DFT results

Task: estimate the TM result for Bi4P2S3 (space group P-3m1) (remark: doubtful: it includes the strain energy of another functional's geometry).
Answer: formation energy -0.20 eV/atom

When unstrained InCuS2 (chalcopyrite, I-42d) is measured, the band gap is 1.5 eV.
Task: estimate the HSE result for CuAu-ordered InCuS2 (+1% biaxial strain in the (001) plane).
Answer: calculated smallest direct gap 1.130 eV, energy relative to the unstrained cell 1.074 meV/atom and mean in-plane stress, positive in tension 0.794 GPa

Task: estimate the HSE result for Hg2SnGeP4 (space group I-4).
Answer: formation energy -0.02 eV/atom

Task: estimate the PET-OMat-S (machine-learned potential) result for AlGa4N2As3 (space group R3m) (+1% biaxial strain in the (0001) plane).
Answer: lowest optical phonon at the zone centre (negative if imaginary) 44.22 cm⁻¹

Q: What does r²SCAN give for RhW4 (space group R-3m)?
A: The resistivity from phonons at 300 K (in the basal plane) is 53.76 μΩ cm, the resistivity from phonons at 300 K (along c) is 39.34 μΩ cm, the electron-phonon coupling constant λ is 1.084 and the electrons' mean free path at 300 K is 1.934 nm.

Q: What does r2SCAN+D3(BJ)-ATM give for LuP2O4Cl (space group P4/mmm)?
A: The formation energy is -1.76 eV/atom.

Q: What does GGA-PBEsol give for BaSrGa2Sn2 (space group P4mm)?
A: The density of states within about 0.2 eV of the Fermi level is 0.674 states/eV per atom, the elastic constant C11 is 28.37 GPa, the elastic constant C12 is 34.22 GPa, the elastic constant C13 is 28.20 GPa, the elastic constant C33 is 52.56 GPa and the elastic constant C44 is 11.30 GPa.

Task: estimate the SevenNet-l3i5 (machine-learned potential) result for SrB2O4 (space group Cccm).
Answer: lowest optical phonon at the zone centre (negative if imaginary) 37.31 cm⁻¹

Q: What does GGA-PBEsol give for Ge5SiN8 (space group F-43m) (-1.5% biaxial strain in the (111) plane)?
A: The volume is 9.4 Å³/atom.

Q: What does BEEF-vdW give for GaZn2Nb (space group P4/mmm) (-2.25% uniaxial strain along [100], other dimensions held)?
A: The density of states within about 0.2 eV of the Fermi level is 0.224 states/eV per atom, the mean Fermi velocity is 7.136 10⁵ m/s, the energy relative to the unstrained cell is 6.093 meV/atom and the uniaxial stress, positive in tension is -5.146 GPa.

Q: What does PET-MAD-S 1.6 (machine-learned potential) give for WMoNb4C2N4 (space group Cm)?
A: The bulk modulus is 264 GPa.

Q: What does GGA-PBEsol give for Al7Ru (space group P4/mmm)?
A: The volume is 15.1 Å³/atom.

Q: What does LDA give for ZnMgO2 (space group P-6m2) (+1.6% uniaxial strain along [1-100])?
A: The volume is 10.9 Å³/atom.

Q: What does PET-MAD-S 1.6 (machine-learned potential) give for AlMoTi (space group P6_3/mmc)?
A: The volume is 15.6 Å³/atom.

Task: estimate the PET-OMat-S (machine-learned potential) result for Al2GaInN4 (space group P-42m) (+1% biaxial strain in the (001) plane).
Answer: volume 12.3 Å³/atom

Task: estimate the GGA-PBEsol result for Li3Au4Zn (space group P4/mmm).
Answer: bulk modulus 86 GPa